Q: What does HSE06 give for the (Zn_Si + V_Si) complex in Si (charge -1, spin 1/2, about Cs symmetry, nucleus: Si with 4 Si at 2.35 to 2.36 Å, 3.98 Å from the atom with the most spin, mean of 2 alike) (remark: the isotropic part lacks core polarization)?
A: The ²⁹Si isotropic hyperfine coupling constant is -12.6 MHz and the b(²⁹Si) (A∥ = a + 2b) is -2.87 MHz.

Task: estimate the PBEsol on HSE06 geometries result for the (O_C + O_C) complex in 4H-CSi (4H polytype, charge -1, spin 1/2, on the hexagonal site of C and the hexagonal site of C, about C1 symmetry, nucleus: Si with 1 O at 1.86 Å and 3 C at 1.92 to 1.94 Å, with the most spin) (remark: the isotropic part lacks core polarization).
Answer: ²⁹Si isotropic hyperfine coupling constant -207 MHz and b(²⁹Si) (A∥ = a + 2b) -19.8 MHz

Task: estimate the DD-PBE0 on HSE06 geometries result for the (C_O + Sn_Si) complex in α-quartz O2Si (P3221, No. 154) (charge +1, spin 1/2, about C1 symmetry, nucleus: Si with 4 O at 1.59 to 1.70 Å, 2.93 Å from the atom with the most spin) (remark: this charge is never the stable one; the isotropic part lacks core polarization).
Answer: ²⁹Si isotropic hyperfine coupling constant -21.4 MHz and b(²⁹Si) (A∥ = a + 2b) -1.94 MHz